DFT results

## Mn diffusion along the Σ3(111)[1-10] symmetric tilt GB in bcc Mo
RPBE results
remark: the same calculation in r2SCAN missed its lab check
activation energy for migration of the Mn–vacancy pair on Mo sites along [1-10]: 1.53 eV
activation energy for migration of the Mn–vacancy pair on Mo sites along [11-2]: 1.53 eV
Em of the Mn interstitial/interstitialcy along [1-10]: 2.02 eV
Em of the Mn interstitial/interstitialcy along [11-2]: 2.02 eV